Calculated properties

| Formula | Symmetry | System | Method | Remark | Result | experimental value |
|---|---|---|---|---|---|---|
| S1 Se5 Sn3 | - | 2D form, +1% equibiaxial in-plane strain | GGA-PBEsol | doubtful | ionization energy 6.14 eV | - |
| hexagonal Ca1 Ga2 | P6/mmm, no. 191 | - | GGA-PBEsol | - | density 4.633 g/cm³; mean distance to the nearest neighbour 2.726 Å; lattice constant a 4.318 Å; lattice constant c 3.985 Å; mean distance from the Ca site to its 12 nearest neighbours 3.191 Å | a = 4.323, c = 4.323 Å (AlB2 type) |
| alpha-NaVO₃ | - | ε_biax = +1% in the (100) plane, all other strains zero | SevenNet-0 (machine-learned potential) | - | energy relative to the unstrained cell 0.729 meV/atom; mean in-plane stress, positive in tension 0.749 GPa | - |
| rhombohedral ordered ZnSn₀.₅Ge₀.₅O₃ | R3, no. 146 | (0001) biaxial strain, ε = +1.6% | MACE-MPA-0 (machine-learned potential) | - | energy relative to the unstrained cell 6.196 meV/atom; mean in-plane stress, positive in tension 5.648 GPa | - |
| Pt2Ni2GeSi3 | Pm | -0.8% biaxial strain in the (001) plane | GGA-PBEsol | - | lattice constant a 5.308 Å; lattice constant b 3.477 Å; lattice constant c 5.902 Å; density 10.13 g/cm³; mean distance to the nearest neighbour 2.328 Å; shortest distance from Pt to its first shell of neighbours 2.408 Å | - |
| Bi2 Ge1 Se2 Te2 | - | 2D form | HSE06@PBE | doubtful | electron affinity 5.02 eV | - |
| MnP-type NiSi | - | (001) biaxial strain, ε = +1.6% | GGA-PBEsol | - | longest distance from Si to its first shell of neighbours 2.707 Å; strain normal to the (001) plane -1.718 % | - |
| ordered MoSe₀.₅Te₁.₅ | - | 2D form, uniaxial strain of +1% in the sheet plane, transverse to the shortest primitive vector, no Poisson relaxation | RPBE | doubtful | ionization energy 4.74 eV | - |
| Sr2IrVO6 | I4/m | - | revTPSS | - | computed band gap 0.27 eV | - |
| wurtzite InSb | P63mc | +2.4% uniaxial strain along [1-100] | PET-OMat-S (machine-learned potential) | - | energy relative to the unstrained cell 3.423 meV/atom; uniaxial stress, positive in tension 1.263 GPa | - |
| Zr2AgC | P63/mmc | +1% biaxial strain in the (0001) plane | GGA-PBEsol | - | volume 17.0 Å³ per atom | - |
| monoclinic C5 Ge4 Si5 | Cm, no. 8 | uniaxial strain ∥ [100]: -2.4% | LDA | - | density of states within about 0.4 eV of the Fermi level 0.100 states/eV per atom | - |
| hexagonal Al2 Ca1 | P6/mmm, no. 191 | initial space group P-3m1 | GGA-PBEsol | doubtful | mean Fermi velocity 7.550 10⁵ m/s | - |
| hexagonal Se1 Zn1 | P6₃mc, no. 186 | using the ZnS cell parameters | LDA | - | elastic constant C33 208.6 GPa; elastic constant C44 19.65 GPa; Poisson's ratio (Hill average) 0.418; longitudinal speed of sound in a polycrystal 5.108 km/s; transverse speed of sound in a polycrystal 1.916 km/s; elastic Debye temperature 243.8 K | unstrained Se1 Zn1 (F-43m): Poisson's ratio 0.28 (polycrystal, CVD), longitudinal speed of sound 4.27 km/s (298 K), transverse speed of sound 2.46 km/s, Debye temperature 276 K |
| TaNbP2 | Imm2 | - | GGA-PBEsol | - | longest distance from P to its first shell of neighbours 2.523 Å | - |
| orthorhombic As3 Ga1 In2 | Imm2, no. 44 | - | r²SCAN | - | formation energy -0.40 eV per atom | - |